Computed values

[LAK on r2SCAN geometries] amorphous InGaO_x (In/Ga = 1/1), In atom (bonded to 6 O; to 5 O without the defect; 2.86 Å from the defect) at interstitial H (charge -1; as a hydroxyl; nearest metals Ga at 2.3 Å, Ga at 2.5 Å, In at 2.6 Å, Ga at 2.6 Å and In at 2.9 Å) (remark: such values missed their lab check, which had only other elements; a learned potential made the glass; metals trap two of the electrons, and in HSE06 such forms are almost never as stable as charge +1; includes a lasting rearrangement of the glass; the sign means little, as η is near 1): quadrupole coupling C_Q of ¹¹⁵In = 176 MHz
[HSE06 on r2SCAN+rVV10 geometries] polar orthorhombic Hf0.5Zr0.5O2 (space group 29) with cation-site Sr at 3.12% and compensating O vacancies on 1.56% of the O sublattice, (001) film, +1% biaxial strain, Zr16Hf15SrO63 SQS cell, homogeneous polarization switching via the tetragonal phase: computed band gap (at the transition state) = 5.38 eV
[HSE06 on r2SCAN geometries] amorphous InGaO_x (In/Ga = 3/1), In atom (bonded to 6 O; 3.94 Å from the defect) at an O vacancy (charge 0; the missing O was bonded to 3 In and 1 Ga; nearest metals In at 1.5 Å, In at 2.4 Å, Ga at 2.5 Å, In at 2.6 Å and In at 2.8 Å) (remark: such values missed their lab check, which had only other elements; a learned potential made the glass; it may ionize in a larger cell; includes a lasting rearrangement of the glass): quadrupole coupling C_Q of ¹¹⁵In = 183 MHz
[PBE0-D3(BJ)//ωB97X-D3(BJ)] gaseous Ni(N(CH3)2)(acac), acac: acetylacetonate (remark: the singlet is spin-contaminated, so the true gap may be twice this): energy of the singlet relative to the triplet = 32.7 kJ/mol
[r²SCAN] amorphous InGaZnO4 containing an F_i defect, site where it relaxes to a fluoride ion in charge state -1, d(F–In) = 2.10, 2.32 Å, d(F–Zn) = 2.24 Å, EF = E_CBM, μ_F = ½E(F2) (remark: a learned potential made the glass; not checked against measurements; one site in one model; includes a lasting rearrangement of the glass): formation energy (charge -1) = -3.43 eV
[r2SCAN+rVV10] Si2H6 on aminated m-HfO2(001) (3.8 bridging NH2 and 3.8 bridging OH per nm²), not dissociated, surface concentration 0.95E14 cm-2 (remark: not checked against measurements; the surface is metastable, as it has a lower form): adsorption energy (negative if bound) = -0.50 eV
[PBEsol] amorphous W60B15N25, melt-quenched (remark: some light atoms bonded to each other; a learned potential made the glass): typical distance from B to the nearest B = 1.87 Å, typical distance from B to the nearest N = 2.94 Å, typical distance from B to the nearest W = 2.22 Å, typical distance from N to the nearest N = 2.63 Å, typical distance from N to the nearest W = 2.01 Å, typical distance from W to the nearest W = 2.67 Å
[r2SCAN ΔSCF on r2SCAN+rVV10 geometries] ZrO2(-111) (monoclinic, hydroxylated, bridging OH at 4.5 nm⁻²), F atom (bonded to Si; accepting an H bond from O) of intact adsorbed SiF4, adsorbed at a surface density of 0.75 × 10¹⁴ per cm² (remark: its lab check passed, but had no case like this; a bond of the surface opens): core-level F 1s binding energy (from the vacuum level of the adsorbate-free surface, calibrated to one measured line) = 690.06 eV
[HSE06 on r2SCAN+rVV10 geometries] Ca and Si co-doped wurtzite AlN (16.7% and 16.7% of cation sites, respectively), (0001)-oriented film at -1% epitaxial strain, biaxial, one Al32Ca8Si8N48 special quasirandom structure, uniform switching through the hexagonal layered (h-BN-type) phase (remark: not checked against measurements): switching barrier = 535.0 meV per formula unit
[PBEsol] argutite (GeO2), complex of a missing Ge atom and a Sn-on-Ge substitution (v_Ge–Sn_Ge), ground-state configuration along the migration path (remark: a rival form or path lies close; not checked against measurements): relaxation volume (charge -4, Fermi level at the valence band top) = 18.9 Å³, relaxation volume (charge -4, Fermi level at the conduction band bottom) = -14.1 Å³
[optB88-vdW//rev-vdW-DF2] the reaction N2H4* → 2 NH2* on Ir(211) precovered with 1.8 CH2CHCH2 per nm², 1.09 nm² cell (remark: not checked against measurements): reaction energy (each species adsorbed separately) = -2.55 eV
[HSE06] wurtzite GaN (P6_3mc, hexagonal), complex of a missing N atom and an Al-on-Ga substitution (v_N–Al_Ga), N↑ − N↓ equivalent to 1 μB at q = +2 and 0 μB at q = +1 (remark: one charge is never the lowest (negative U); the pair isn't bound at some charges; such energies were too low in their lab check): vertical emission energy if radiative (electron capture at charge +2) = 1.79 eV, vertical photoionization energy (hole release from charge +2) = 1.43 eV
[HSE06 ΔSCF on r2SCAN geometries] wurtzite AlN, complex of a missing N atom and a Sc-on-Al substitution (v_N–Sc_Al), charge +3, atom: N with 3 Al at 1.88 to 1.89 Å and 1 Sc at 2.00 Å, 2.0 Å from the defect (remark: such values missed their lab check): core-level N 1s binding-energy shift (relative to the perfect crystal) = 1.04 eV
[r2SCAN-D4/SMD//B3LYP-D4] Si–H bond scission in SiH2(OH)-H by F⁻(aq), 3 additional explicit water molecules, 1 M etchant, associative mechanism (remark: this method missed its lab check; the change with temperature is unreliable): log10 of the Eyring rate per bond in s⁻¹ (80 °C, 1 mol/L of etchant) = 0.3
[HSE06 on r2SCAN+rVV10 geometries] ZrO2 (orthorhombic, Pca21, polar) with 1.56% of the anions replaced by N and 1.56% by Cl, stress: 0, cell: Zr32O62NCl, polarization switching: homogeneous, path: via tetragonal (remark: not checked against measurements): switching barrier = 49.9 meV per formula unit
[rev-vdW-DF2 on r2SCAN+rVV10 geometries] lone vanadium atom on a free-standing one-layer GaS membrane with one missing S atom in the top face (remark: the same calculation in r2SCAN+rVV10 missed its lab check): binding energy (at its deepest site, against the free atom, positive if bound) = 4.43 eV, energy relative to the free atom (at the transition state for passing through) = -1.67 eV, energy relative to an adatom on the pristine sheet (at its deepest site) = -2.48 eV, energy relative to an adatom on the pristine sheet (at the transition state for passing through) = 0.29 eV
[r2SCAN on r2SCAN+rVV10 geometries] compacted amorphous SiO2, reaction Si-O + HCl → Si-Cl + H-O of one molecule with one Si-O bond, site selected as typical, Si–O distance 1.62 Å, first shell of 4 O for the attacked Si and 2 Si for the leaving O, Si–O–Si = 139° (remark: barely checked against measurements; the glass is a bond-switching model; probably about 0.2 eV too low, to judge by coupled cluster on molecules; the attacked bond doesn't fully break): transition-state energy (relative to the free gas and the empty glass) = 2.52 eV, activation barrier (from the molecule's lowest state beside the bond) = 1.47 eV
[PBE0-D3(BJ)/SMD//B3LYP-D4] the aqueous cleavage of the Si-N bond of SiF3-N(SiH3)2 (a cluster model of silicon nitride) by F⁻, 1 further explicit water, etchant at 1 mol/L, an alternative to the lowest path found, associative path (remark: this method missed its lab check; rough, as a constrained structure stands in for a saddle; with so few waters the barrier may be far off; ωB97M-V's Si-N barriers are far below those from measured etch rates): Gibbs energy barrier at 25 °C (largest rise from the reactants or any minimum reached first) = 73.9 kJ/mol
[r²SCAN] Zr (P6_3/mmc, hexagonal), B interstitial defect (B_i), preferred site, B with 6 Zr nearest neighbors, B2H6 as B source and H2 as by-product (remark: this method missed its lab check on heats of solution): solution energy (without zero-point energy) = -0.51 eV, solution energy (with zero-point energy) = -0.85 eV
[PBEsol ΔSCF on HSE06 geometries] monoclinic HfO2(001) film on an amorphous SiO2 substrate, Hf atom (bonded to 5 O at 1.96 to 2.17 Å; 1.9 Å from the defect's centre; 1.7 Å into the monoclinic HfO2 from the interface) at an O vacancy (charge +1; spin moment 1 μB; 0.8 Å into the monoclinic HfO2 from the interface) in a stack (remark: atoms' shifts narrowly missed their lab check; one small model of the interface; the mean of any spin-split line; the frozen core made Hf's shifts 21% too large in test molecules): core-level Hf 4f binding-energy shift (relative to the mean line inside the monoclinic HfO2 without the defect) = 0.31 eV
[r²SCAN] PbS (lead sulfide) (Fm-3m, cubic), cleavage fracture on (111) planes, interlayer spacing 1.73 Å at the cut, Pb termination on one face and S on the other (remark: may depend on the slab's thickness): rigid separation energy (rigidly separated, far apart) = 3.041 J/m²
[r2SCAN+rVV10] Sc-doped layered hexagonal Zn0.67Mg0.33O with charge-compensating cation vacancies (Sc on 8.33%, vacancies on 4.17% of cation sites), layers held flat, zero stress, one Zn26Mg16Sc4O48 special quasirandom structure (SQS): effective coordination number of O = 4.4, mean bond length of O = 2.030 Å
[r2SCAN+rVV10] short-circuited Rh(001)/PbZr0.5Ti0.5O3(001)/Rh(001) capacitor with a tetragonal P4mm film, 17 cation planes thick, ending in (Zr,Ti)O2, ordered alloy, fcc Rh strained to fit the film, abrupt single-domain model, planes counted from the interface that the polarization points away from (remark: not checked against measurements; the electrode is strained by up to 6.0%): mean cation Bader charge in cation plane 1 = 2.37 e, mean cation Bader charge in cation plane 2 = 1.41 e, mean cation Bader charge in cation plane 3 = 2.46 e, mean cation Bader charge in cation plane 4 = 1.40 e, mean cation Bader charge in cation plane 5 = 2.46 e, mean cation Bader charge in cation plane 6 = 1.40 e
[rev-vdW-DF2//r2SCAN+rVV10] hydroxylated bixbyite In2O3(111), with 3.4 bridging OH per nm², reaction O-H* + O-In(acac)2* → (O)2In(acac)* + Hacac (later ligand exchange; following O-H* + In(acac)3 → O-In(acac)2* + Hacac; the grafted In is bonded to one O and one OH of the surface), 1.78 nm² cell (remark: r2SCAN+rVV10 missed its lab check on barriers; a higher saddle may lie on the way; may be largely strain): activation barrier = 1.96 eV, reverse barrier (from the adsorbed products) = 0.56 eV, overall barrier (largest rise from any state to a later one, desorption included) = 2.17 eV
[LAK on r2SCAN geometries] amorphous InZnO_x (In/Zn = 2/1), In atom (bonded to 5 O; 3.30 Å from the defect) at an O vacancy holding two H (charge +2; as one H on metal and a hydroxyl; the missing O was bonded to 1 In and 2 Zn; nearest metals Zn at 1.7 Å, In at 2.1 Å, Zn at 2.5 Å, In at 3.4 Å and In at 3.5 Å) (remark: such values missed their lab check, which had only other elements; a learned potential made the glass): quadrupole coupling C_Q of ¹¹⁵In = 180 MHz
[LAK on r2SCAN geometries] amorphous InGaZnO_x (In/Ga/Zn molar ratio 2/3/1), Ga atom (with a share of the trapped electrons; neighbours O at 1.86, 1.90 and 1.91 Å; nearest metal In at 2.61 Å; 1.95 Å from the defect) at an O vacancy with one H 4.2 Å away (charge -1; as H on metal; the missing O was bonded to 2 In and 2 Ga; the metals nearest to the vacant site are In at 1.6 Å, Zn at 1.8 Å, Ga at 1.9 Å, Ga at 3.1 Å and Ga at 3.6 Å) (remark: such values missed their lab check; a learned potential made the glass; it may ionize in a larger cell; metals trap two of the electrons, and in HSE06 such forms are almost never as stable as charge +1): quadrupole coupling C_Q of ⁷¹Ga = -13.3 MHz, field-gradient asymmetry η = 0.68
[HSE06-D3(BJ)//r2SCAN+rVV10] LaCl3 surface with (10-10) orientation, reaction La* + 3 Cl* + DME(g) → La vacancy + LaCl3(DME)(g) (DME = 1,2-dimethoxyethane) at a top La atom (originally bonded to 8 Cl), 1.96 nm^2 surface supercell (remark: not checked against measurements): overall reaction energy per atom removed = 3.30 eV
[r2SCAN+rVV10] a free-standing (010) film of 6 cation layers cut from polar orthorhombic (Pca21) ZrO2, polar axis c, 2×1 cell, bare, doped with 1 Ge for Zr per 54 Å² cell, dopants in the second cation layer (remark: not checked against measurements): solution energy (taking up rutile GeO2 and giving off monoclinic ZrO2) = -0.070 eV per Ge, change on doping in the vacuum-level step (face near the dopants minus far face) = -0.28 eV
[r2SCAN+rVV10] amorphous-phase Al3O3N, reaction Al-O + HBr → Al-Br + H-O of one molecule with one Al-O bond, one typical site, r(Al–O) = 1.84 Å, CN of attacked Al = 4 O + 1 N, CN of leaving O = 3 Al, θ(Al–O–Al) = 95°, 122° from the reacting bond (remark: not checked against measurements; a learned potential made the glass; other bonds change too; the search is unsure in glasses with a metal): energy of the molecule beside the bond before it reacts (relative to the free gas and the empty glass) = 3.88 eV
[LAK ΔSCF on r2SCAN geometries] amorphous InGaZnO_x (In/Ga/Zn molar ratio 1/1/4), In atom (with a share of the trapped electrons; neighbours O at 2.11, 2.12 and 2.12 Å; nearest metal In at 2.80 Å; 1.77 Å from the defect) at an O vacancy with one H 3.6 Å away (charge -1; as H on metal; the missing O was bonded to 2 In and 2 Zn; the metals nearest to the vacant site are In at 1.8 Å, In at 2.1 Å, Zn at 2.3 Å, Zn at 2.4 Å and In at 3.5 Å) (remark: not checked against measurements; a learned potential made the glass; it may ionize in a larger cell; metals trap two of the electrons, and in HSE06 such forms are almost never as stable as charge +1; without the cell's charged background, about 0.2 eV higher per unit of positive charge): core-level In 3d binding-energy shift (relative to its element's mean in the defect-free film) = -0.92 eV
[r2SCAN+rVV10] free-standing (010) slab of antipolar orthorhombic (Pbca) Hf0.5Zr0.5O2 with 6 cation layers, indexing cell 10.0 × 5.2 × 5.1 Å, alternate-plane Hf/Zr order, substitution per face: 2 NH for O per 51 Å² (remark: not checked against measurements; sensitive to the arrangement of H; the k-mesh can miss a band edge): electron affinity (from the bulk band edge, face with the higher vacuum level) = 3.41 eV, electron affinity (from the bulk band edge, face with the lower vacuum level) = 3.25 eV
[HSE06 ΔSCF on HSE06+D3(BJ) geometries] amorphous HfO2 film on a monolayer of WSe2, Hf atom (bonded to 6 O at 1.97 to 2.48 Å; 4.8 Å from the defect's centre; 3.5 Å into the amorphous HfO2 from the interface) at an O vacancy with added H (charge +3; 0.9 Å into the amorphous HfO2 from the interface) in a stack (remark: atoms' shifts narrowly missed their lab check; one small model of the interface; includes a wider rearrangement of the stack; an unsure alignment; atoms move off their sites; the passivant doesn't stay bonded at the defect; the frozen core made Hf's shifts 21% too large in test molecules): core-level Hf 4f binding-energy shift (relative to the mean line inside the amorphous HfO2 without the defect) = 0.50 eV